Calculated properties

With r²SCAN, we obtain for Y₃Al₃Cr₂O₁₂ (No. 230) a volume of 11 Å³ per atom.
With r2SCAN+U+rVV10, we obtain for orthorhombic ErCrO₃ a hole mass in the lightest direction of 3.36 mₑ, a hole mass in the heaviest direction of 4.03 mₑ, a distance from the holes' edge to the other spin's of 0.00 eV and a holes' distance to the next band at their edge of 0.00 eV.